Calculations on wurtzite magnesium sulfide ((0001)-plane biaxial strain: -0.8%) with PBE0@PBE yield a calculated band gap Eg of 5.3 eV. Calculations on Cd6S5Se [P3m1] with rSCAN yield a calculated band gap Eg of 1.2 eV. With rev-vdW-DF2, we obtain for Mo1 S8 V2 W1 [P-6m2, #187] ((0001)-plane biaxial strain: +0.75%) a calculated band gap Eg of 0.0 eV. Calculations on Ge3 Ni2 Pd1 Ta1 Ti2 [Amm2, #38] ((001)-plane biaxial strain: +0.75%) with vdW-DF yield a calculated band gap Eg of 0.0 eV. With WC, we obtain for C2 Hf1 Nb1 [P-6m2, #187] a calculated band gap Eg of 0.0 eV. With PBE, we obtain for C1 O6 Si2 [C2, #5] (under uniaxial strain of +2% in the [010] direction) a calculated band gap Eg of 6.0 eV. Calculations on Al1 Cr2 Nb1 Se6 [R3, #146] ((0001)-plane biaxial strain: -0.75%) with HSE06 yield a calculated band gap Eg of 0.0 eV. With PBE0, we obtain for Ce2 O8 Si1 Sn1 [I-4m2, #119] ((110)-plane biaxial strain: -2%) a calculated band gap Eg of 3.7 eV.